Calculations on NaLiV2Mo2O12 [P-1] with r²SCAN yield a r2SCAN-calculated ε_inf of 4.19.
With r²SCAN, we obtain for Zn2SeS [P-4m2, No. 115] a r2SCAN-calculated ε_inf of 5.91.